Task: estimate the HSE06 on r2SCAN geometries result for a Zn atom (with a share of the trapped electrons; neighbours O at 1.85 and 2.05 Å; nearest metal In at 2.53 Å; 2.18 Å from the defect) at an O vacancy (charge 0; the missing O was bonded to 1 In and 2 Zn; nearest metals In at 2.0 Å, Zn at 2.2 Å, Zn at 2.6 Å, Ga at 3.1 Å and Ga at 3.3 Å) in low-density amorphous InGaZnO₄ (4.75 g/cm³) (remark: such values missed their lab check; a learned potential made the glass; includes a lasting rearrangement of the glass; the sign means little, as η is near 1).
Answer: ⁶⁷Zn quadrupole coupling C_Q (eQV_zz/h) 47.2 MHz and EFG asymmetry parameter η 0.91